Computed values

germanium, complex formed by a substitutional Al impurity and a substitutional Sb impurity, at the measured lattice, charge 0, C3v symmetry, local vibrational mode: the 2nd highest of 2, mainly a stretch of Sb-Al
functional: RPBE
harmonic frequency calculated in the 64-atom host supercell with one k-point: 329 cm-1

amorphous SiO2 with 4.1 OH/nm², band of the O-C stretch of CH3 bonded to O (one mode per cell) at the reacting site after the step O-H* + SiMe3(OMe) → O-SiMe2(OMe)* + CH4, cell area 1.5 nm²
functional: rev-vdW-DF2
remark: such values missed their lab check in r2SCAN+rVV10; one small patch, and a learned potential made the glass; the product may have lower forms
harmonic vibrational frequency: 1023 cm-1

hafnium(IV) silicate (I4_1/amd), complex formed by P replacing Si and Ti replacing Hf, charge 0, C2v symmetry, local vibrational mode: the highest of 2
functional: PBEsol at r²SCAN's lattice
remark: its lab check passed, but had no case like this; may lie within the host's longitudinal optical band
harmonic frequency: 1116 cm-1

pristine Ru(0001), band of the scissor of CH2 bonded to C and three Ru (one mode per cell) at the reacting site after the step ZnEt2 → ZnEt* + Et*, cell area 1.0 nm²
functional: r²SCAN+rVV10
remark: such values missed their lab check in r2SCAN+rVV10; the product may have lower forms
harmonic vibrational frequency: 1190 cm-1
harmonic wavenumber after deuteration (H → D): 834 cm-1